DFT results

Ca3Sc8In3S16 in P63/mmc | r²SCAN+rVV10 | atomic volume 22.2 Å3/atom
Hf2TiSi4SbSe in Amm2 | r²SCAN | ρ 7.65 g/cm³ | energy relative to the most stable decomposition products 27 meV atom⁻¹ | crystal binding energy relative to isolated atoms 5.28 eV/atom | Fermi-level density of states 0.20 per eV per atom
NdHoSiO4Te in Pbcm | r²SCAN | bulk modulus K 124 GPa
KThPa2O3N3 in C2/m | r²SCAN+rVV10 | net magnetic moment μ 0.00 μ_B/atom
Nb2Re in P-3m1 | r²SCAN | net magnetic moment μ 0.00 μ_B/atom
Na2Li2Rh4Pd8Ge3Si3 in C2/m | r²SCAN | ρ 8.60 g/cm³ | energy relative to the most stable decomposition products 125 meV atom⁻¹ | crystal binding energy relative to isolated atoms 4.41 eV/atom | Fermi-level density of states 0.24 per eV per atom
LiBaZnInF6 in F-43m | G0W0 with spin-orbit coupling | theoretical electronic band gap 6.35 eV
Hf2ZrNbMoC5 in P63mc | r²SCAN | ΔE_f -0.80 eV/atom